Relaxed structures from a DFT study of these cases:
- a 2-atom Pt cluster on hydroxylated monoclinic HfO2(-111), with 2.3 terminal OH and 2.3 bridging OH per nm²
- a single Pt adatom on hydroxylated monoclinic HfO2(-111), with 2.3 terminal OH and 2.3 bridging OH per nm²
- a 3-atom Pt cluster on hydroxylated monoclinic HfO2(-111), with 2.3 terminal OH and 2.3 bridging OH per nm²
- a 4-atom Pt cluster on hydroxylated monoclinic HfO2(-111), with 2.3 terminal OH and 2.3 bridging OH per nm²
- a 5-atom Pt cluster on hydroxylated monoclinic HfO2(-111), with 2.3 terminal OH and 2.3 bridging OH per nm²
- a 6-atom Pt cluster on hydroxylated monoclinic HfO2(-111), with 2.3 terminal OH and 2.3 bridging OH per nm²

They can include metastable forms and reference structures, such as a clean host or a free molecule. Learned potentials proposed many of the starting structures, and made any amorphous part.

A slab (H12Hf36O78Pt3), relaxed in r2SCAN+rVV10 with the first 45 atoms held:
129
Lattice="11.8704 0 0 -4.9449 11.0328 0 0 0 29.8" pbc="T T F"
H 5.752 0.768 2.002
H 0.146 4.445 2.002
H 6.412 8.123 2.002
O 6.536 0.736 2.554
O 0.931 4.414 2.554
O 7.197 8.091 2.554
H 7.313 2.318 2.788
H 1.708 5.995 2.788
H -3.897 9.673 2.788
O 7.826 3.063 3.194
O 2.221 6.74 3.194
O -3.384 10.418 3.194
O 10.59 0.437 3.717
O 4.985 4.115 3.717
O -0.62 7.792 3.717
O 4.18 0.523 3.891
O -1.425 4.201 3.891
O 4.84 7.878 3.891
O 1.743 1.993 4.308
Hf 9.5 2.306 4.263
O 8.008 5.67 4.308
Hf 3.895 5.984 4.263
O 2.403 9.348 4.308
Hf -1.71 9.662 4.263
Hf 6.26 0.164 4.484
O 8.253 0.694 4.527
Hf 3.756 2.563 4.467
Hf 0.655 3.842 4.484
O 2.648 4.372 4.527
Hf -1.849 6.241 4.467
Hf 6.92 7.519 4.484
O -2.957 8.05 4.527
Hf 4.416 9.918 4.467
Hf 0.508 0.409 4.787
Hf 6.773 4.087 4.787
Hf 1.168 7.764 4.787
O 5.818 2.115 5.187
O 0.212 5.793 5.187
O 6.478 9.47 5.187
O -0.556 2.245 5.378
O 5.71 5.923 5.378
O 0.105 9.6 5.378
O 8.502 3.201 5.728
O 2.897 6.879 5.728
O -2.708 10.556 5.728
O 3.71 2.77 6.436
O -1.902 6.461 6.431
O 4.355 10.132 6.441
O 6.628 0.158 6.804
O 1.009 3.821 6.778
O 7.271 7.513 6.795
O 0.203 0.302 6.944
O 0.863 7.657 6.941
O 6.473 3.969 6.95
Hf 5.503 1.976 7.295
Hf -0.115 5.659 7.292
Hf 6.125 9.35 7.325
Hf 5.996 5.962 7.546
Hf 0.395 9.646 7.547
O 4.225 0.414 7.583
Hf -0.274 2.282 7.55
O -1.391 4.097 7.586
O 4.873 7.756 7.599
O 9.621 1.688 7.702
Hf 8.515 3.497 7.748
O 4.025 5.341 7.681
O -1.576 9.046 7.689
Hf -2.692 10.862 7.744
Hf 2.905 7.158 7.75
Hf 8.391 0.099 8.04
Hf 2.753 3.785 7.981
Hf -2.849 7.479 7.973
O 1.767 1.803 8.347
O 8.048 5.487 8.337
O 2.414 9.146 8.361
O 1.619 5.614 8.491
O -3.962 9.321 8.512
O 7.228 1.953 8.559
O -1.068 6.682 8.845
O 4.533 2.934 8.87
O 5.173 10.311 8.874
O -0.261 2.621 9.569
O 5.996 6.219 9.573
O 0.381 9.97 9.599
O 8.823 3.562 9.91
O 3.199 7.146 9.884
O -2.359 10.895 9.905
O 2.432 3.673 10.085
O -3.176 7.359 10.09
O 3.078 11.016 10.155
Hf 1.458 1.703 10.491
Hf 7.745 5.378 10.479
Hf 2.134 9.019 10.485
O -0.006 5.113 10.743
O 6.287 8.697 10.716
Hf -3.627 9.331 10.73
O 0.241 0.116 10.848
Hf 7.605 1.981 10.774
Hf 4.484 3.225 10.822
Hf 1.987 5.612 10.798
Hf -1.119 6.918 10.807
O 6.487 3.805 10.885
O 0.886 7.459 10.95
O 5.647 1.424 11.014
Hf 5.154 10.483 10.976
Hf -1.239 3.541 11.051
Hf 4.996 7.129 11.052
Hf -0.599 10.833 11.084
O 9.704 1.648 11.336
O 4.066 5.232 11.423
O 3.878 8.873 11.509
O -1.614 8.955 11.459
O 3.248 1.66 11.569
O -2.339 5.379 11.572
O 0.424 2.731 12.088
O 6.688 6.343 12.115
O 1.062 9.961 12.125
H 0.942 3.451 12.526
H 7.168 7.021 12.616
O 1.692 5.068 12.732
O -4.051 9.148 12.819
H 1.637 10.308 12.824
O 7.778 2.193 12.86
Pt 9.257 0.7 13.197
H 2.46 5.074 13.309
H -3.301 9.303 13.404
H 7.074 2.24 13.511
Pt 5.989 9.914 13.61
Pt 3.98 10.157 15.007

A slab (H12Hf36O78Pt3), relaxed in r2SCAN+rVV10 with the first 45 atoms held:
129
Lattice="11.8704 0 0 -4.9449 11.0328 0 0 0 29.8" pbc="T T F"
H 5.752 0.768 2.002
H 0.146 4.445 2.002
H 6.412 8.123 2.002
O 6.536 0.736 2.554
O 0.931 4.414 2.554
O 7.197 8.091 2.554
H 7.313 2.318 2.788
H 1.708 5.995 2.788
H -3.897 9.673 2.788
O 7.826 3.063 3.194
O 2.221 6.74 3.194
O -3.384 10.418 3.194
O 10.59 0.437 3.717
O 4.985 4.115 3.717
O -0.62 7.792 3.717
O 4.18 0.523 3.891
O -1.425 4.201 3.891
O 4.84 7.878 3.891
O 1.743 1.993 4.308
Hf 9.5 2.306 4.263
O 8.008 5.67 4.308
Hf 3.895 5.984 4.263
O 2.403 9.348 4.308
Hf -1.71 9.662 4.263
Hf 6.26 0.164 4.484
O 8.253 0.694 4.527
Hf 3.756 2.563 4.467
Hf 0.655 3.842 4.484
O 2.648 4.372 4.527
Hf -1.849 6.241 4.467
Hf 6.92 7.519 4.484
O -2.957 8.05 4.527
Hf 4.416 9.918 4.467
Hf 0.508 0.409 4.787
Hf 6.773 4.087 4.787
Hf 1.168 7.764 4.787
O 5.818 2.115 5.187
O 0.212 5.793 5.187
O 6.478 9.47 5.187
O -0.556 2.245 5.378
O 5.71 5.923 5.378
O 0.105 9.6 5.378
O 8.502 3.201 5.728
O 2.897 6.879 5.728
O -2.708 10.556 5.728
O 3.707 2.788 6.431
O -1.913 6.433 6.44
O 4.362 10.133 6.441
O 6.616 0.134 6.777
O 1.001 3.834 6.812
O 7.287 7.524 6.796
O 0.2 0.298 6.943
O 6.463 3.967 6.947
O 0.879 7.666 6.927
Hf 5.495 1.966 7.29
Hf -0.129 5.67 7.323
Hf 6.152 9.341 7.296
Hf 6.011 5.96 7.538
Hf 0.381 9.635 7.534
O 4.214 0.412 7.571
Hf -0.281 2.283 7.567
O 4.888 7.771 7.577
O 9.614 1.661 7.656
O -1.389 4.091 7.664
O 4.047 5.348 7.71
Hf 2.922 7.181 7.732
O -1.603 9.063 7.665
Hf -2.707 10.863 7.738
Hf 8.498 3.473 7.769
Hf 8.349 0.118 8.003
Hf 2.763 3.787 7.983
Hf -2.833 7.482 8.007
O 1.775 1.807 8.333
O 8.014 5.462 8.355
O 2.43 9.154 8.353
O 7.2 1.907 8.514
O 1.671 5.65 8.499
O -3.992 9.335 8.554
O -0.994 6.805 8.812
O 4.523 2.901 8.879
O 5.194 10.317 8.887
O -0.304 2.422 9.604
O 5.988 6.321 9.567
O 0.429 10.011 9.563
O 8.772 3.35 9.884
O 3.214 7.227 9.896
O -2.394 10.894 9.901
O 2.445 3.655 10.089
O -3.209 7.41 10.078
O 3.065 11.031 10.134
Hf 1.469 1.665 10.477
Hf 7.697 5.359 10.49
Hf 2.159 9.065 10.478
O 0.113 5.017 10.574
O -2.211 5.303 10.747
Hf 1.987 5.622 10.741
Hf 4.485 3.211 10.829
O 6.45 3.796 10.808
Hf -1.053 6.925 10.837
Hf -3.585 9.287 10.798
Hf 5.166 10.573 10.846
Hf 7.647 1.972 10.871
Hf 4.978 7.162 11.041
O 0.962 7.472 11.027
O 6.294 8.748 10.974
Hf -0.597 10.862 11.034
O 0.281 0.059 11.06
O 5.674 1.417 11.055
Hf -1.264 3.509 11.056
O -1.524 9.009 11.386
O 9.648 1.467 11.467
O 3.978 5.256 11.464
O 3.256 1.656 11.564
O 3.91 9.014 11.583
O 0.483 2.643 12.084
O 6.552 6.278 12.127
O 1.024 9.973 12.141
H 1.039 3.276 12.562
H 7.14 6.901 12.59
H 0.75 9.228 12.691
O 7.731 2.683 12.941
O 1.392 5.225 12.851
O -3.601 8.515 12.891
Pt 8.731 4.497 13.234
Pt -0.688 5.036 13.324
Pt -2.339 6.883 13.294
H 8.118 2.061 13.567
H 2.007 5.373 13.576
H 7.646 8.779 13.574

A slab (H12Hf36O78Pt3), relaxed in r2SCAN+rVV10 with the first 45 atoms held:
129
Lattice="11.8704 0 0 -4.9449 11.0328 0 0 0 29.8" pbc="T T F"
H 5.752 0.768 2.002
H 0.146 4.445 2.002
H 6.412 8.123 2.002
O 6.536 0.736 2.554
O 0.931 4.414 2.554
O 7.197 8.091 2.554
H 7.313 2.318 2.788
H 1.708 5.995 2.788
H -3.897 9.673 2.788
O 7.826 3.063 3.194
O 2.221 6.74 3.194
O -3.384 10.418 3.194
O 10.59 0.437 3.717
O 4.985 4.115 3.717
O -0.62 7.792 3.717
O 4.18 0.523 3.891
O -1.425 4.201 3.891
O 4.84 7.878 3.891
O 1.743 1.993 4.308
Hf 9.5 2.306 4.263
O 8.008 5.67 4.308
Hf 3.895 5.984 4.263
O 2.403 9.348 4.308
Hf -1.71 9.662 4.263
Hf 6.26 0.164 4.484
O 8.253 0.694 4.527
Hf 3.756 2.563 4.467
Hf 0.655 3.842 4.484
O 2.648 4.372 4.527
Hf -1.849 6.241 4.467
Hf 6.92 7.519 4.484
O -2.957 8.05 4.527
Hf 4.416 9.918 4.467
Hf 0.508 0.409 4.787
Hf 6.773 4.087 4.787
Hf 1.168 7.764 4.787
O 5.818 2.115 5.187
O 0.212 5.793 5.187
O 6.478 9.47 5.187
O -0.556 2.245 5.378
O 5.71 5.923 5.378
O 0.105 9.6 5.378
O 8.502 3.201 5.728
O 2.897 6.879 5.728
O -2.708 10.556 5.728
O 3.704 2.788 6.429
O -1.91 6.457 6.439
O 4.371 10.128 6.435
O 6.616 0.143 6.78
O 1.007 3.837 6.797
O 7.29 7.513 6.807
O 0.209 0.294 6.949
O 6.468 3.982 6.939
O 0.864 7.66 6.943
Hf 5.492 1.979 7.29
Hf -0.138 5.67 7.323
Hf 6.165 9.329 7.294
Hf -0.268 2.284 7.546
Hf 6.003 5.968 7.547
Hf 0.389 9.637 7.55
O 4.215 0.42 7.577
O -1.391 4.079 7.593
O 4.886 7.77 7.574
O 9.633 1.662 7.687
Hf 8.51 3.483 7.75
O 4.031 5.368 7.695
Hf 2.914 7.188 7.743
O -1.587 9.043 7.707
Hf -2.695 10.857 7.747
Hf 8.36 0.11 7.979
Hf 2.758 3.806 7.973
Hf -2.817 7.459 8.037
O 1.783 1.809 8.338
O 2.428 9.157 8.349
O 8.018 5.465 8.364
O 7.227 1.938 8.486
O 1.645 5.648 8.51
O -3.978 9.312 8.556
O 4.538 2.998 8.846
O -1.091 6.629 8.874
O 5.195 10.281 8.873
O -0.263 2.554 9.57
O 5.992 6.311 9.596
O 0.404 9.99 9.565
O 8.808 3.466 9.884
O 3.251 7.219 9.907
O -2.379 10.921 9.909
O 8.042 0.003 10.082
O 2.434 3.69 10.087
O -3.183 7.348 10.147
Hf 1.487 1.702 10.477
Hf 7.744 5.344 10.485
Hf 2.125 9.062 10.49
O 0.031 5.025 10.722
Hf 1.988 5.658 10.73
O 5.605 1.442 10.751
Hf 7.601 1.935 10.796
Hf 4.493 3.244 10.805
O 0.905 7.479 10.837
Hf -3.594 9.337 10.772
Hf 5.153 10.585 10.821
O 0.229 0.133 10.869
O 6.497 3.788 10.94
Hf -1.26 3.457 11.049
Hf -1.103 6.812 10.969
O 6.318 8.785 11.034
Hf -0.572 10.902 11.049
Hf 5.015 7.16 11.085
O -1.495 9.007 11.335
O 9.679 1.557 11.424
O 9.49 5.202 11.496
O 3.996 5.282 11.461
O 3.271 1.707 11.569
O 3.915 9.02 11.563
O 0.429 2.663 12.113
O 6.677 6.282 12.123
O 1.092 10.092 12.087
H 1.612 10.818 12.519
H 0.912 3.328 12.625
O 7.309 1.389 12.732
O 1.553 5.509 12.825
H 7.26 6.625 12.821
O -3.413 9.574 12.859
Pt -1.961 8.059 13.187
H 8.081 1.386 13.302
H 2.292 5.681 13.419
H -4.132 9.611 13.494
Pt -0.293 6.235 13.605
Pt -2.33 6.458 14.968

A slab (H12Hf36O78Pt3), relaxed in r2SCAN+rVV10 with the first 45 atoms held:
129
Lattice="11.8704 0 0 -4.9449 11.0328 0 0 0 29.8" pbc="T T F"
H 5.752 0.768 2.002
H 0.146 4.445 2.002
H 6.412 8.123 2.002
O 6.536 0.736 2.554
O 0.931 4.414 2.554
O 7.197 8.091 2.554
H 7.313 2.318 2.788
H 1.708 5.995 2.788
H -3.897 9.673 2.788
O 7.826 3.063 3.194
O 2.221 6.74 3.194
O -3.384 10.418 3.194
O 10.59 0.437 3.717
O 4.985 4.115 3.717
O -0.62 7.792 3.717
O 4.18 0.523 3.891
O -1.425 4.201 3.891
O 4.84 7.878 3.891
O 1.743 1.993 4.308
Hf 9.5 2.306 4.263
O 8.008 5.67 4.308
Hf 3.895 5.984 4.263
O 2.403 9.348 4.308
Hf -1.71 9.662 4.263
Hf 6.26 0.164 4.484
O 8.253 0.694 4.527
Hf 3.756 2.563 4.467
Hf 0.655 3.842 4.484
O 2.648 4.372 4.527
Hf -1.849 6.241 4.467
Hf 6.92 7.519 4.484
O -2.957 8.05 4.527
Hf 4.416 9.918 4.467
Hf 0.508 0.409 4.787
Hf 6.773 4.087 4.787
Hf 1.168 7.764 4.787
O 5.818 2.115 5.187
O 0.212 5.793 5.187
O 6.478 9.47 5.187
O -0.556 2.245 5.378
O 5.71 5.923 5.378
O 0.105 9.6 5.378
O 8.502 3.201 5.728
O 2.897 6.879 5.728
O -2.708 10.556 5.728
O 3.718 2.811 6.426
O -1.899 6.48 6.435
O 4.372 10.148 6.437
O 6.627 0.15 6.781
O 1.012 3.839 6.797
O 7.295 7.525 6.8
O 0.204 0.297 6.949
O 0.869 7.668 6.943
O 6.466 3.982 6.95
Hf 5.497 1.975 7.288
Hf -0.134 5.672 7.316
Hf 6.161 9.334 7.289
O 4.207 0.414 7.503
O 4.879 7.768 7.527
Hf 0.39 9.65 7.544
Hf -0.276 2.292 7.553
O -1.394 4.085 7.551
Hf 6.012 5.977 7.552
O 9.63 1.666 7.705
Hf 8.506 3.497 7.747
Hf 2.919 7.189 7.743
O -1.572 9.053 7.746
Hf -2.696 10.867 7.744
O 4.053 5.353 7.758
Hf 8.358 0.118 8.001
Hf 2.757 3.793 7.972
Hf -2.817 7.468 8.033
O 1.766 1.816 8.331
O 8.033 5.488 8.348
O 2.427 9.16 8.348
O 7.227 1.939 8.505
O 1.648 5.651 8.504
O -3.979 9.321 8.553
O 4.472 2.847 8.868
O -1.089 6.614 8.87
O 5.177 10.255 8.881
O 0.473 10.157 9.549
O -0.261 2.608 9.579
O 6.052 6.447 9.574
O 8.875 3.505 9.851
O 3.271 7.237 9.899
O -2.351 10.947 9.893
O 8.036 0.024 10.13
O 2.439 3.709 10.087
O -3.156 7.378 10.145
Hf 1.488 1.721 10.467
O 6.439 3.856 10.527
Hf 7.769 5.369 10.476
Hf 2.157 9.084 10.475
Hf 2.004 5.672 10.713
O 0.242 0.142 10.821
Hf 7.654 2.04 10.79
Hf 4.504 3.27 10.802
O 0.053 5.039 10.773
O 0.914 7.503 10.767
Hf -3.577 9.361 10.761
Hf 5.164 10.582 10.828
Hf -1.085 6.831 10.949
Hf -0.554 10.947 11.047
O 5.701 1.501 11.11
Hf -1.271 3.474 11.084
Hf 5.041 7.179 11.081
O 6.349 8.802 11.113
O -1.482 9.062 11.31
O 9.707 1.509 11.389
O 4.026 5.285 11.434
O 3.263 1.716 11.548
O -2.341 5.256 11.483
O 3.922 9.008 11.567
O 0.426 2.653 12.128
O 6.675 6.23 12.109
O 1.018 9.953 12.122
O 7.83 2.977 12.562
H 0.924 3.288 12.659
H 0.703 9.251 12.717
O 1.635 5.619 12.821
H 7.222 6.467 12.873
O -3.376 9.623 12.853
Pt -1.888 8.151 13.177
H 8.378 2.65 13.279
H 2.391 5.783 13.394
H -4.112 9.594 13.468
Pt -0.184 6.371 13.61
Pt -2.188 6.605 15.017

A slab (H12Hf36O78Pt3), relaxed in r2SCAN+rVV10 with the first 45 atoms held:
129
Lattice="11.8704 0 0 -4.9449 11.0328 0 0 0 29.8" pbc="T T F"
H 5.752 0.768 2.002
H 0.146 4.445 2.002
H 6.412 8.123 2.002
O 6.536 0.736 2.554
O 0.931 4.414 2.554
O 7.197 8.091 2.554
H 7.313 2.318 2.788
H 1.708 5.995 2.788
H -3.897 9.673 2.788
O 7.826 3.063 3.194
O 2.221 6.74 3.194
O -3.384 10.418 3.194
O 10.59 0.437 3.717
O 4.985 4.115 3.717
O -0.62 7.792 3.717
O 4.18 0.523 3.891
O -1.425 4.201 3.891
O 4.84 7.878 3.891
O 1.743 1.993 4.308
Hf 9.5 2.306 4.263
O 8.008 5.67 4.308
Hf 3.895 5.984 4.263
O 2.403 9.348 4.308
Hf -1.71 9.662 4.263
Hf 6.26 0.164 4.484
O 8.253 0.694 4.527
Hf 3.756 2.563 4.467
Hf 0.655 3.842 4.484
O 2.648 4.372 4.527
Hf -1.849 6.241 4.467
Hf 6.92 7.519 4.484
O -2.957 8.05 4.527
Hf 4.416 9.918 4.467
Hf 0.508 0.409 4.787
Hf 6.773 4.087 4.787
Hf 1.168 7.764 4.787
O 5.818 2.115 5.187
O 0.212 5.793 5.187
O 6.478 9.47 5.187
O -0.556 2.245 5.378
O 5.71 5.923 5.378
O 0.105 9.6 5.378
O 8.502 3.201 5.728
O 2.897 6.879 5.728
O -2.708 10.556 5.728
O 3.701 2.776 6.422
O -1.912 6.452 6.441
O 4.377 10.131 6.44
O 6.62 0.145 6.792
O 0.999 3.837 6.776
O 7.288 7.521 6.811
O 6.464 3.978 6.933
O 0.859 7.662 6.949
O 0.21 0.284 6.95
Hf 5.496 1.982 7.288
Hf -0.126 5.661 7.309
Hf 6.153 9.332 7.294
Hf -0.267 2.276 7.534
Hf 5.994 5.965 7.537
O 4.22 0.419 7.58
O -1.384 4.078 7.602
O 4.88 7.774 7.583
Hf 0.391 9.641 7.586
O 9.634 1.659 7.686
O 4.023 5.374 7.687
O -1.593 9.036 7.712
Hf -2.676 10.868 7.746
Hf 8.514 3.479 7.752
Hf 2.898 7.185 7.754
Hf 8.359 0.107 7.996
Hf 2.749 3.815 7.955
Hf -2.822 7.444 8.023
O 1.773 1.816 8.316
O 2.443 9.158 8.348
O 8.009 5.453 8.352
O 7.234 1.944 8.493
O 1.618 5.646 8.495
O -3.963 9.304 8.575
O 4.536 3.009 8.818
O -1.091 6.622 8.887
O 5.227 10.295 8.892
O -0.275 2.517 9.566
O 5.991 6.308 9.572
O 0.412 9.954 9.59
O 8.822 3.494 9.899
O 3.185 7.213 9.921
O -2.38 10.97 9.914
O 2.405 3.704 10.032
O 8.051 0 10.09
O -3.206 7.279 10.136
Hf 1.495 1.721 10.479
Hf 7.704 5.343 10.478
Hf 2.096 9.058 10.502
Hf -3.591 9.326 10.688
O 5.597 1.451 10.761
Hf 7.59 1.929 10.804
Hf 4.488 3.285 10.771
O -0.039 5.045 10.789
Hf 1.964 5.617 10.798
Hf 5.172 10.568 10.848
O 6.498 3.782 10.918
Hf -1.112 6.839 10.92
O 0.281 0.1 10.993
O 0.879 7.446 11.006
O 6.352 8.767 11.03
Hf -1.246 3.389 11.059
Hf 4.99 7.165 11.06
O -1.492 8.935 11.081
Hf -0.605 10.957 11.146
O 9.686 1.536 11.438
O 4.04 5.284 11.389
O 3.263 1.821 11.533
O 3.931 9.021 11.545
O 9.439 5.117 11.637
O 0.449 2.687 12.103
O 6.572 6.255 12.106
O 1.128 10.086 12.076
H 0.956 3.455 12.494
H 1.618 10.784 12.566
O 7.32 1.442 12.747
O 1.715 4.967 12.708
H 7.179 6.672 12.755
O -1.572 10.684 13.013
Pt -2.2 8.71 13.057
H 8.098 1.422 13.309
H 2.492 4.942 13.272
H 2.826 0.317 13.435
Pt -2.495 6.288 13.364
Pt -2.893 7.846 15.221

A slab (H12Hf36O78Pt3), relaxed in PBEsol with the first 45 atoms held:
129
Lattice="11.8704 0 0 -4.9449 11.0328 0 0 0 29.8" pbc="T T F"
H 5.752 0.768 2.002
H 0.146 4.445 2.002
H 6.412 8.123 2.002
O 6.536 0.736 2.554
O 0.931 4.414 2.554
O 7.197 8.091 2.554
H 7.313 2.318 2.788
H 1.708 5.995 2.788
H -3.897 9.673 2.788
O 7.826 3.063 3.194
O 2.221 6.74 3.194
O -3.384 10.418 3.194
O 10.59 0.437 3.717
O 4.985 4.115 3.717
O -0.62 7.792 3.717
O 4.18 0.523 3.891
O -1.425 4.201 3.891
O 4.84 7.878 3.891
O 1.743 1.993 4.308
Hf 9.5 2.306 4.263
O 8.008 5.67 4.308
Hf 3.895 5.984 4.263
O 2.403 9.348 4.308
Hf -1.71 9.662 4.263
Hf 6.26 0.164 4.484
O 8.253 0.694 4.527
Hf 3.756 2.563 4.467
Hf 0.655 3.842 4.484
O 2.648 4.372 4.527
Hf -1.849 6.241 4.467
Hf 6.92 7.519 4.484
O -2.957 8.05 4.527
Hf 4.416 9.918 4.467
Hf 0.508 0.409 4.787
Hf 6.773 4.087 4.787
Hf 1.168 7.764 4.787
O 5.818 2.115 5.187
O 0.212 5.793 5.187
O 6.478 9.47 5.187
O -0.556 2.245 5.378
O 5.71 5.923 5.378
O 0.105 9.6 5.378
O 8.502 3.201 5.728
O 2.897 6.879 5.728
O -2.708 10.556 5.728
O 3.709 2.791 6.431
O -1.912 6.436 6.44
O 4.362 10.134 6.44
O 6.615 0.137 6.775
O 1.001 3.837 6.814
O 7.287 7.529 6.798
O 0.204 0.297 6.941
O 6.467 3.97 6.944
O 0.882 7.667 6.926
Hf 5.496 1.963 7.283
Hf -0.133 5.668 7.319
Hf 6.15 9.339 7.29
Hf 6.017 5.964 7.539
Hf 0.384 9.639 7.533
O 4.211 0.413 7.565
Hf -0.279 2.287 7.565
O 4.886 7.772 7.576
O 9.614 1.666 7.657
O -1.392 4.091 7.655
O 4.049 5.352 7.716
Hf 2.919 7.182 7.73
O -1.601 9.065 7.671
Hf -2.709 10.862 7.736
Hf 8.491 3.477 7.771
Hf 8.349 0.127 8.005
Hf 2.765 3.79 7.985
Hf -2.828 7.48 8.015
O 1.774 1.806 8.332
O 8.009 5.466 8.362
O 2.424 9.158 8.353
O 7.199 1.907 8.511
O 1.672 5.649 8.5
O -3.99 9.334 8.559
O -0.995 6.8 8.811
O 4.527 2.9 8.875
O 5.192 10.324 8.877
O -0.304 2.422 9.601
O 5.986 6.32 9.567
O 0.423 10.016 9.562
O 8.767 3.347 9.881
O 3.204 7.234 9.894
O -2.398 10.891 9.9
O 8.009 0.003 10.134
O 2.446 3.654 10.084
O -3.201 7.411 10.084
Hf 1.466 1.666 10.474
Hf 7.689 5.367 10.516
Hf 2.156 9.067 10.475
O 0.115 5.019 10.569
O -2.208 5.293 10.721
Hf 1.992 5.628 10.725
Hf 4.482 3.208 10.822
O 6.449 3.797 10.823
Hf -1.052 6.912 10.848
Hf -3.586 9.294 10.778
Hf 5.161 10.57 10.835
Hf 7.654 1.978 10.876
O 6.29 8.756 10.941
Hf 4.978 7.169 11.035
O 0.961 7.473 11.04
Hf -0.598 10.865 11.035
O 0.28 0.059 11.07
O 5.679 1.42 11.074
Hf -1.266 3.503 11.055
O -1.542 9.025 11.42
O 9.644 1.467 11.465
O 3.969 5.257 11.456
O 3.258 1.656 11.553
O 3.911 9.021 11.573
O 0.492 2.654 12.075
O 6.545 6.315 12.125
O 1.007 9.957 12.139
H 1.036 3.347 12.515
H 7.111 7.015 12.556
H 0.694 9.175 12.632
O 1.377 5.198 12.844
O -3.696 8.393 12.878
O 7.744 2.693 12.953
Pt 8.75 4.472 13.211
Pt -0.679 5.047 13.292
Pt -2.359 6.86 13.261
H 8.108 2.062 13.599
H 1.993 5.346 13.582
H 7.837 8.846 13.669

A slab (H12Hf36O78Pt3), relaxed in rev-vdW-DF2 with the first 45 atoms held:
129
Lattice="11.8704 0 0 -4.9449 11.0328 0 0 0 29.8" pbc="T T F"
H 5.752 0.768 2.002
H 0.146 4.445 2.002
H 6.412 8.123 2.002
O 6.536 0.736 2.554
O 0.931 4.414 2.554
O 7.197 8.091 2.554
H 7.313 2.318 2.788
H 1.708 5.995 2.788
H -3.897 9.673 2.788
O 7.826 3.063 3.194
O 2.221 6.74 3.194
O -3.384 10.418 3.194
O 10.59 0.437 3.717
O 4.985 4.115 3.717
O -0.62 7.792 3.717
O 4.18 0.523 3.891
O -1.425 4.201 3.891
O 4.84 7.878 3.891
O 1.743 1.993 4.308
Hf 9.5 2.306 4.263
O 8.008 5.67 4.308
Hf 3.895 5.984 4.263
O 2.403 9.348 4.308
Hf -1.71 9.662 4.263
Hf 6.26 0.164 4.484
O 8.253 0.694 4.527
Hf 3.756 2.563 4.467
Hf 0.655 3.842 4.484
O 2.648 4.372 4.527
Hf -1.849 6.241 4.467
Hf 6.92 7.519 4.484
O -2.957 8.05 4.527
Hf 4.416 9.918 4.467
Hf 0.508 0.409 4.787
Hf 6.773 4.087 4.787
Hf 1.168 7.764 4.787
O 5.818 2.115 5.187
O 0.212 5.793 5.187
O 6.478 9.47 5.187
O -0.556 2.245 5.378
O 5.71 5.923 5.378
O 0.105 9.6 5.378
O 8.502 3.201 5.728
O 2.897 6.879 5.728
O -2.708 10.556 5.728
O 3.702 2.787 6.445
O -1.917 6.434 6.455
O 4.357 10.131 6.455
O 6.62 0.133 6.791
O 1.003 3.835 6.828
O 7.292 7.524 6.812
O 0.877 7.661 6.944
O 0.199 0.295 6.96
O 6.464 3.964 6.964
Hf 5.494 1.964 7.305
Hf -0.131 5.669 7.339
Hf 6.152 9.34 7.312
O 4.21 0.409 7.592
Hf -0.279 2.283 7.595
Hf 6.014 5.96 7.562
O 4.883 7.768 7.597
Hf 0.383 9.634 7.559
O 9.614 1.655 7.674
O -1.393 4.09 7.688
O 4.046 5.343 7.728
O -1.603 9.055 7.681
Hf 8.493 3.465 7.79
Hf 2.915 7.173 7.751
Hf -2.713 10.854 7.756
Hf 8.348 0.112 8.037
Hf 2.761 3.78 8.016
Hf -2.834 7.474 8.045
O 1.774 1.801 8.364
O 8.014 5.458 8.391
O 2.427 9.149 8.386
O 7.195 1.9 8.547
O 1.664 5.642 8.539
O -3.996 9.327 8.59
O 4.528 2.894 8.915
O -0.993 6.791 8.858
O 5.197 10.31 8.924
O -0.31 2.416 9.646
O 5.978 6.313 9.605
O 0.419 9.999 9.604
O 8.776 3.338 9.924
O 3.214 7.22 9.933
O -2.391 10.885 9.937
O 2.445 3.645 10.135
O -3.209 7.401 10.129
O 3.065 11.024 10.182
Hf 1.468 1.655 10.523
Hf 7.692 5.349 10.54
Hf 2.157 9.055 10.526
O 0.112 5.005 10.637
O -2.216 5.289 10.825
Hf 1.989 5.615 10.801
Hf 7.651 1.966 10.935
Hf 4.481 3.197 10.879
O 6.447 3.785 10.869
Hf -1.055 6.913 10.899
Hf -3.583 9.281 10.857
Hf 5.163 10.56 10.897
O 6.294 8.737 11.024
O 0.279 0.052 11.117
O 5.675 1.405 11.107
Hf -1.264 3.491 11.132
Hf 4.975 7.15 11.1
O 0.964 7.464 11.099
Hf -0.599 10.85 11.095
O 9.646 1.456 11.541
O 3.976 5.245 11.532
O -1.527 9.001 11.456
O 3.252 1.642 11.632
O 3.905 9.002 11.65
O 0.491 2.621 12.15
O 6.553 6.269 12.19
O 1.029 9.966 12.209
H 1.048 3.266 12.634
H 7.151 6.898 12.657
H 0.758 9.214 12.768
O 1.4 5.198 12.928
O 7.708 2.659 13.027
O -3.611 8.515 12.969
Pt 8.724 4.469 13.316
Pt -0.681 5.027 13.414
Pt -2.349 6.88 13.382
H 8.081 2.023 13.664
H 2.021 5.348 13.661
H 7.649 8.802 13.668
